Crystal, Symmetry, Functional, V/N [Å³/atom]
Sc₂Co₂Ga intermetallic, "Immm, orthorhombic", r2SCAN meta-GGA, 15.7
GaSnPo, "R-3m, rhombohedral", r²SCAN+rVV10, 33.6
MnNi14Ir, Amm2, r2SCAN meta-GGA, 11.0
Rb₂MnCl₂F₂, "I4/mmm, tetragonal", r²SCAN+U, 22.4
Mg₉InBi₂ intermetallic, "P4/mmm, tetragonal", r2SCAN meta-GGA, 23.3
Ag₂PbSeS, "I4cm, tetragonal", r²SCAN+rVV10, 24.0
Co₂IrNb₄Se₁₂ (cobalt iridium niobium selenide), "C2/m, monoclinic", r²SCAN+rVV10, 21.1
MgInGa₆ intermetallic, "Pmm2, orthorhombic", r2SCAN meta-GGA, 19.8
Ni3AuBi8, R-3, r2SCAN meta-GGA, 24.5
Pd₂Au₇ intermetallic, "P-31m, trigonal", r2SCAN meta-GGA, 16.9
Ba3MgGa2, P21/c, r2SCAN meta-GGA, 36.7
Sr₂Au₉Al₃ intermetallic, "C2/c, monoclinic", r2SCAN meta-GGA, 19.6